Simulation summary

## CsMg₂GaSe₄ [No. 121]
DFT (LDA) results
atomic volume: 27.4 Å^3/atom

## Cr₂CSn [No. 194], on the lattice of V2CSn
DFT-PBEsol results
average nearest-neighbor distance ⟨dNN⟩: 2.224 Å
average of the 3 shortest interatomic distances from the Cr site: 2.002 Å

## ordered RbNaSe₀.₅Te₀.₅ [No. 99]
SCAN results
atomic volume: 34.0 Å^3/atom

## TaMoRhPt [Pmmm]
DFT (LDA) results
calculated bandgap energy: 0.00 eV